The neutral $\mathrm{P_{i}}$ defect in Y$_{2}$H$_{6}$P$_{3}$F$_{3}$ [P321] (calculated in a cell of 42 atoms) was studied in GGA-PBE, where its net spin moment of the cell equals 1 μB and its largest spin moment on one atom equals 0.055 μB.
The $\mathrm{Sb_{Ge}}$ defect in Bi$_{2}$GeO$_{5}$ [Cmc2$_{1}$] (substituted fraction x = 1/4) was studied in mBJ, where its net spin moment of the cell equals 1 μB and its largest spin moment on one atom equals 0.231 μB.
A neutral Ge vacancy (site 1 of 2) in LaYGeO5 [Pc] (32-atom cell) was studied in GGA-PBE, where its net spin moment of the cell equals 2 μB and its largest spin moment on one atom equals 0.618 μB.
F substituting for O in tetragonal BaO2 [I4/mmm] (10% F) was studied in GGA-PBE (remark: doubtful: the moment doesn't fit the electron count, so bands are partly filled on this k-mesh), where its net spin moment of the cell equals 0.840 μB and its largest spin moment on one atom equals 0.481 μB.
The $\mathrm{Al_{Si}}$ defect in TiSiO$_{4}$ [I$\bar{4}$] (substituted fraction x = 1/4) was studied in optB88-vdW (remark: doubtful), where its net spin moment of the cell equals 0.186 μB and its largest spin moment on one atom equals 0.015 μB.
I substituting for S in a sheet of Ge4SSe3 (1 in 4) was studied in GGA-PBEsol (remark: doubtful), where its net spin moment of the cell equals 0.499 μB and its largest spin moment on one atom equals 0.039 μB.
Within SCAN, C substituting for N in gamma-Ge3N4 [Fd-3m] (12.5% C) is found to have a net spin moment of the cell of 1 μB and a largest spin moment on one atom of 0.207 μB.
The $\mathrm{Pb_{Al}}$ defect in alpha-LiAlO$_{2}$ [R$\bar{3}$m] (biaxially strained by -0.75% in the (0001) plane ({111} in cubic notation), substituted fraction 1/7) was studied in r²SCAN+D3(BJ), where its net spin moment of the cell equals 1 μB and its largest spin moment on one atom equals 0.264 μB.